Computed values

Sn₂IrRhBa [I4̄m2, no. 119], (100)-oriented surface, slab thickness = 6.7 Å by LDA => calculated band gap 0.0 eV
Sc₄Mg₅ [I4/mmm, no. 139], In_Mg (next to 8 Mg and 4 Sc), 10% In doping by LDA => density of electronic states g(E) within roughly 0.4 eV on either side of the Fermi level 0.939 states/eV per atom
VZrGe [I4/mmm, no. 139], (001)-oriented surface, slab thickness = 21.6 Å by r²SCAN => electron work function 2.9 eV
BiGaNi₂Hf₂ [Fdd2, no. 43], As_Bi, sublattice concentration 1/4 by GGA-PBEsol => energy of substitution -1.2 eV
Al₄NiSc₂Si₂, slab model of the (001) surface, film thickness ~9 Å, plane indexed on the ordered lattice by GGA-PBEsol => unit-cell parameter a 3.971 Å, mean nearest-neighbor separation 2.560 Å, thickness d from the bottommost to the topmost atom 6.676 Å
SnMg₂GeN₄ [Pc, no. 7] by GGA-PBEsol => unit-cell parameter a 5.330 Å, unit-cell parameter b 5.713 Å, c 8.582 Å, angle β between the conventional lattice vectors a and c 128.3 degrees
AgCs₅Br₄ [I4/mmm, no. 139], (110)-oriented surface, slab thickness = 3.6 Å by HSE => E_vac − E_CBM 1.2 eV
SrSiS₃ [Pm3̄m, no. 221] by mBEEF => density of electronic states g(E) within roughly 0.4 eV on either side of the Fermi level 0.366 states/eV per atom